When Sn₃S₂Te (space group P3̄m1, #164) is calculated with GGA-PBE, the mass density is 5.532 g/cm3, the average nearest-neighbor distance is 2.980 angstrom, the a is 4.270 angstrom, the lattice parameter c is 10.41 angstrom and the average distance from the Sn site to its 6 nearest neighbors is 3.018 angstrom.
When hexagonal NbB₂ is calculated with r²SCAN, the mass density is 6.871 g/cm3, the average nearest-neighbor distance is 2.008 angstrom, the a is 3.103 angstrom, the lattice parameter c is 3.320 angstrom and the average distance from the Nb site to its 12 nearest neighbors is 2.442 angstrom. Experimentally, it has a density of 6.98 g/cm³ (hexagonal) and a = 3.09, c = 3.31 Å (C32).
When BaPbH₄ (space group P6̄m2, #187) is calculated with LDA, the mass density is 7.112 g/cm3, the average nearest-neighbor distance is 2.447 angstrom, the a is 4.142 angstrom, the lattice parameter c is 5.478 angstrom and the average distance from the Ba site to its 3 nearest neighbors is 2.391 angstrom.
We ran GGA-PBE on TiNi₃Si₃Ge (space group Pm, #6) and found that its mass density is 5.838 g/cm3, its average nearest-neighbor distance is 2.376 angstrom, its a is 5.728 angstrom, its b-axis length is 3.033 angstrom, its lattice parameter c is 6.240 angstrom and its β angle of the conventional unit cell is 92.02 degrees.
When Al₃PAs₂ (space group P3m1, #156) is calculated with GGA-PBEsol, the mass density is 3.282 g/cm3, the average nearest-neighbor distance is 2.413 angstrom, the a is 3.967 angstrom, the lattice parameter c is 9.719 angstrom and the average distance from the Al site to its 4 nearest neighbors is 2.430 angstrom.
We ran GGA-PBEsol on Mn₅ZnO₈ (space group F4̄3m, #216) and found that its mass density is 5.704 g/cm3, its average nearest-neighbor distance is 1.943 angstrom, its a is 8.168 angstrom and its mean first-shell distance at the Mn site is 1.947 angstrom.
We ran GGA-PBE on CaF₂ (space group P4/mmm, #123) and found that its mass density is 3.054 g/cm3, its average nearest-neighbor distance is 2.407 angstrom, its a is 3.748 angstrom, its lattice parameter c is 3.022 angstrom and its shortest Ca–X distance (X any atom) is 2.407 angstrom. Measurements on CaF2 (CaF2 type, Fm-3m) find a density of 3.18 g/cm³.
We ran GGA-PBEsol on GaAlP₂ (space group R3m, #160) and found that its mass density is 3.244 g/cm3 and its average nearest-neighbor distance is 2.361 angstrom.